First-principles data

Calculations on D0a Ni₃Ta (uniaxial strain ε = -2% along [100]) with PBEsol+DMFT yield a highest long-lived on-site d-electron moment in the paramagnetic (PM) phase of 0.067 Bohr magnetons, a largest equal-time local magnetic moment of any d shell of 1.035 Bohr magnetons and a ratio of the quasiparticle effective mass to the band mass of 1.257.
Calculations on Zn₂MnSrBaAs₂O₂ in I4mm (-0.5% equibiaxial strain in (001)) with PBEsol+DMFT yield a highest long-lived on-site d-electron moment in the paramagnetic (PM) phase of 4.662 Bohr magnetons and a largest equal-time local magnetic moment of any d shell of 4.695 Bohr magnetons.
With PBEsol+DMFT, we obtain for PdNi₂ in P2/m a highest long-lived on-site d-electron moment in the paramagnetic (PM) phase of 0.500 Bohr magnetons, a largest equal-time local magnetic moment of any d shell of 1.052 Bohr magnetons and a ratio of the quasiparticle effective mass to the band mass of 2.735.
Calculations on Ba2MnSe4 in Fmmm (-2% uniaxial strain along [100]) with PBEsol+DMFT (remark: not the ground state) yield a highest long-lived on-site d-electron moment in the paramagnetic (PM) phase of 3.465 Bohr magnetons and a largest equal-time local magnetic moment of any d shell of 3.651 Bohr magnetons.
With PBEsol+DMFT, we obtain for γ-Ti3O5 in C2/c a highest long-lived on-site d-electron moment in the paramagnetic (PM) phase of 0.411 Bohr magnetons, a largest equal-time local magnetic moment of any d shell of 1.327 Bohr magnetons and a ratio of the quasiparticle effective mass to the band mass of 1.550.
Calculations on CrTiNb₂N₄ in Imma with PBEsol+DMFT yield a highest long-lived on-site d-electron moment in the paramagnetic (PM) phase of 2.342 Bohr magnetons and a largest equal-time local magnetic moment of any d shell of 2.698 Bohr magnetons.
Calculations on Si₃NbHf₂N₆ in P3m1 with PBEsol+DMFT yield a highest long-lived on-site d-electron moment in the paramagnetic (PM) phase of 0.125 Bohr magnetons, a largest equal-time local magnetic moment of any d shell of 1.619 Bohr magnetons and a ratio of the quasiparticle effective mass to the band mass of 1.054.
With PBEsol+DMFT, we obtain for AlCu₃Mn₂ in P4mm a highest long-lived on-site d-electron moment in the paramagnetic (PM) phase of 3.462 Bohr magnetons and a largest equal-time local magnetic moment of any d shell of 3.619 Bohr magnetons.
With PBEsol+DMFT, we obtain for cubic perovskite BaNbO3 in Pm-3m a highest long-lived on-site d-electron moment in the paramagnetic (PM) phase of 0.173 Bohr magnetons, a largest equal-time local magnetic moment of any d shell of 1.488 Bohr magnetons and a ratio of the quasiparticle effective mass to the band mass of 1.236.
Calculations on Au₂V in Cmcm (-0.5% equibiaxial strain in (001)) with PBEsol+DMFT yield a highest long-lived on-site d-electron moment in the paramagnetic (PM) phase of 2.223 Bohr magnetons and a largest equal-time local magnetic moment of any d shell of 2.741 Bohr magnetons.
With PBEsol+DMFT, we obtain for FeCu2 in Fmmm (+1.5% biaxial strain in the (001) plane, other dimensions held) (remark: not the ground state) a highest long-lived on-site d-electron moment in the paramagnetic (PM) phase of 2.161 Bohr magnetons and a largest equal-time local magnetic moment of any d shell of 2.513 Bohr magnetons.
Calculations on TiSe (titanium monoselenide) in Pnma with PBEsol+DMFT yield a highest long-lived on-site d-electron moment in the paramagnetic (PM) phase of 0.245 Bohr magnetons, a largest equal-time local magnetic moment of any d shell of 1.636 Bohr magnetons and a ratio of the quasiparticle effective mass to the band mass of 1.348.
Calculations on PbSrCrSnO6 in F-43m (on the lattice of BaSrCrSnO6) with PBEsol+DMFT yield a highest long-lived on-site d-electron moment in the paramagnetic (PM) phase of 1.990 Bohr magnetons and a largest equal-time local magnetic moment of any d shell of 2.321 Bohr magnetons.
With PBEsol+DMFT, we obtain for PtCo₂W in P4/mmm a highest long-lived on-site d-electron moment in the paramagnetic (PM) phase of 0.180 Bohr magnetons, a largest equal-time local magnetic moment of any d shell of 1.476 Bohr magnetons and a ratio of the quasiparticle effective mass to the band mass of 1.304.
Calculations on Sr3NiO4 in Pm-3m (on the lattice of Sr3PbO4) with PBEsol+DMFT yield a highest long-lived on-site d-electron moment in the paramagnetic (PM) phase of 1.959 Bohr magnetons and a largest equal-time local magnetic moment of any d shell of 1.972 Bohr magnetons.
Calculations on CuCoRu₆ in Pm3̄ (lattice parameters set to Ru₆CoAg values) with PBEsol+DMFT yield a highest long-lived on-site d-electron moment in the paramagnetic (PM) phase of 0.804 Bohr magnetons, a largest equal-time local magnetic moment of any d shell of 1.678 Bohr magnetons and a ratio of the quasiparticle effective mass to the band mass of 1.629.